Calculated properties

Crystal, Space group, Case, Functional, Remark, Result
beta-gallium oxide, C2/m, "aluminum at an interstitial site (Al_i), charge +3, no free-carrier scattering, 1e20 defects/cm³", HSE06 (partly with r²SCAN force constants) + T-matrix and Boltzmann transport, the same calculation in r2SCAN missed its lab check on dopants that give free carriers; the defect's scattering is probably a little low; the longest shear waves are probably too slow, mean phonon relaxation rate due to defect scattering at 1 THz 2.9 ns⁻¹
a-In–Ga–Zn–O with cation ratio In:Ga:Zn = 5:1:6, -, "O atom (bonded to 1 Ga and 2 Zn; 3.52 Å from the defect) at interstitial H (charge +1; as a hydroxyl; nearest metals Zn at 2.5 Å, Zn at 2.5 Å, Zn at 2.5 Å, Zn at 2.6 Å and Zn at 2.8 Å)", r2SCAN, such values missed their lab check; a learned potential made the glass; includes a lasting rearrangement of the glass, ¹⁷O quadrupolar coupling constant C_Q 5.33 MHz; asymmetry ηQ of the quadrupole coupling tensor 0.24
H-covered Ge(111) with one adatom bound to each topmost Ge, -, "etch step (*Ge)Ge(OH)3 + H2O(g) + NH3(g) → *GeH + Ge(OH)4(g) + NH3(g) (H2O breaking the last Ge-Ge back bond, with NH3 as the proton's relay; once the site has reacted with 2 H2O), 1.25 nm² cell", RPBE//r²SCAN+rVV10, not checked against measurements; may include the relief of strain in an etched pit, energy of the separated products relative to the separated reactants -0.56 eV; energy of reaction from infinitely separated reactants to surface-bound products prior to desorption -0.19 eV; total desorption energy of the two gaseous products -0.37 eV
monoclinic HfO2, P21/c, "N on O's site next to a vacancy of O, on the O site with 4 Hf neighbours at a mean 2.20 Å and the O site with 4 Hf neighbours at a mean 2.20 Å, net spin 0 μB at charge -1 and 1 μB at charge -2, in a metastable form at charge -2", DD-r²SCAN, the pair isn't bound at some charges; the host also self-traps holes; such values missed their lab check, emission FWHM at 0 K for hole capture in charge state -2 0.48 eV
a-InGaO (In:Ga = 3:1), -, "O atom (bonded to 3 In and 1 Ga; 3.64 Å from the defect) at interstitial H (charge -1; as H on metal; nearest metals In at 2.0 Å, In at 2.1 Å, In at 2.1 Å, In at 2.4 Å and In at 4.0 Å)", r2SCAN, "not checked against measurements; a learned potential made the glass; usually not the lowest form at this charge; without the cell's charged background, about 0.2 eV higher per unit of positive charge; with the core hole its sign may differ", initial-state ΔBE(O 1s) vs. the O mean in the defect-free film 0.14 eV; defect-induced initial-state shift in the O 1s binding energy of the same atom 0.09 eV
reaction SiH2Cl2* → SiH2Cl* + Cl* on Si-terminated NiSi2(111) precovered with 8.7 Cl per nm², -, 1.15 nm² cell, harmonic transition-state theory on rev-vdW-DF2, "this method missed its lab check on clean surfaces' barriers; the barrier may be too high, as the path starts above the reactants' lowest state; the surface itself rearranges; the layer rearranges into a higher form than its reference, and a lower one may exist", "log10 of the reactive sticking coefficient at 300 °C, neglecting site blocking by the layer -29.3"
the reaction SiH2I2* → SiHI2* + H* on Si-terminated tetragonal WSi2(112) precovered with 12.9 O per nm², -, 1.24 nm² cell, harmonic transition-state theory on RPBE//rev-vdW-DF2, "the surface itself rearranges; it may split as it lands; may include a further rebuilding of the surface; the reactant is unbound in this method, so this means little", log₁₀ of the forward rate constant kf (s⁻¹) at 200 °C -1.2; log₁₀ of the forward rate constant kf (s⁻¹) at 300 °C 1.2; log₁₀ of the forward rate constant kf (s⁻¹) at 400 °C 2.9
a-In–Ga–Zn–O with cation ratio In:Ga:Zn = 2:1:3, -, "O atom (bonded to 1 In and 3 Zn; 3.41 Å from the defect) at an O vacancy holding one H (charge +1; as H on metal; the missing O was bonded to 2 In and 2 Zn; nearest metals Zn at 2.0 Å, In at 2.1 Å, In at 2.4 Å, Zn at 2.5 Å and Zn at 3.5 Å)", LAK on r²SCAN geometries, such values missed their lab check; a learned potential made the glass, ¹⁷O quadrupolar coupling constant C_Q 1.56 MHz
amorphous SnO2 network, -, "reaction Sn-O + HCl → Sn-Cl + H-O of one molecule with one Sn-O bond, at one 2.07 Å bond picked as typical, with the attacked Sn bonded to 5 O, and the leaving O to 3 Sn at angles of 113° and 128° to the bond", rev-vdW-DF2 on r²SCAN+rVV10 geometries, the same calculation in r2SCAN+rVV10 missed its lab check on reaction energies; a learned potential made the glass; other bonds change too; the search is unsure in glasses with a metal; the molecule falls apart with no barrier; the attacked bond doesn't fully break; includes a lasting rearrangement of the glass, "ΔrE relative to the infinitely separated molecule and glass, negative if exoergic 2.64 eV"
transition state for the gas-phase protolysis reaction WOCl4 + CH3CH2OH → WO(CH3CH2O)Cl3 + HCl, -, singlet path, ωB97X-D3(BJ), -, W-Cl distance (breaking bond) 2.76 angstrom; MBO(W–Cl) for the breaking bond 0.43; H-O distance (breaking bond) 1.27 angstrom; MBO(H–O) for the breaking bond 0.34; W-O distance (forming bond) 1.99 angstrom; Mayer bond order of the developing tungsten–oxygen bond 0.76
diamond cubic Si, Fd-3m, "interstitial F next to interstitial O, net spin 1 μB at charge 0 and 0 μB at charge -1, in a metastable form at charge -1", r2SCAN, one charge is never the lowest (negative U); one charge would lose its carrier to a band; such values missed their lab check, "Franck–Condon energy EFC in final charge state 0, from the ground-state geometry of initial charge state -1 0.12 eV; Huang–Rhys factor for lattice relaxation after the charge-state change -1 → 0, evaluated in charge state 0 5.5; energy of the effective phonon mode at charge 0, 1D configuration coordinate for the 0/-1 transition 22 meV; Franck–Condon energy EFC in final charge state -1, from the ground-state geometry of initial charge state 0 0.08 eV; Huang–Rhys factor for lattice relaxation after the charge-state change 0 → -1, evaluated in charge state -1 3.6; energy of the effective phonon mode at charge -1, 1D configuration coordinate for the 0/-1 transition 21 meV"
interstitially incorporated Ta in amorphous Ta36Si14N50, -, "relaxed from the largest voids, mean over sites", RPBE on r²SCAN geometries, "not checked against measurements; a learned potential made the glass; an estimate, as the glass settled further at some sites; the glass settled further at some sites", solution energy referenced to bulk Ta -0.03 eV
amorphous SiBCN containing 8 atomic percent hydrogen (modeled as Si28B24N54C8H10), -, "reaction Si-N + HBr → Si-Br + H-N of one molecule with one Si-N bond, at the bond with the lowest transition state found", r²SCAN on r²SCAN+rVV10 geometries, "barely checked against measurements; the glass is a bond-switching model; this glass's gap and easiest reactions may be those of defects; probably about 0.2 eV too low, to judge by coupled cluster on molecules; the molecule may have easier ways to react; the attacked bond doesn't fully break", activation energy Ea from the lowest-energy pre-reaction state at the bond 0.17 eV
a-GaZnO (Ga:Zn = 1:2), -, "O atom (bonded to 1 Ga and 3 Zn; 3.38 Å from the defect) at interstitial H (charge -1; as a hydroxyl; nearest metals Ga at 2.3 Å, Zn at 2.4 Å, Ga at 2.6 Å, Ga at 2.7 Å and Zn at 2.8 Å)", LAK on r²SCAN geometries, "such values missed their lab check; a learned potential made the glass; it may ionize in a larger cell; metals trap two of the electrons, and in HSE06 such forms are almost never as stable as charge +1", ¹⁷O quadrupolar coupling constant C_Q -2.65 MHz
splitting of adsorbed cyclo[CH(SiH2)CHCHCHCH] into adsorbed Cp and adsorbed SiH2 on the Co/Si-terminated (110) facet of CoSi2, -, -, optB88-vdW//rev-vdW-DF2, the same calculation in rev-vdW-DF2 missed its lab check, activation barrier relative to the adsorbed reactant 0.75 eV
O-vacancy defect near the HfO2(100) (orthorhombic)/SiO2 (amorphous) interface, -, "3.0 Å into the amorphous SiO2 from interface 1, at a site bonded to 2 Si", HSE06, one site in one model; a metastable level; this method missed its lab check, (+1/0) charge transition level above the a-SiO2 VBM 2.35 eV; (+1/0) charge transition level below the CBM of amorphous SiO2 5.12 eV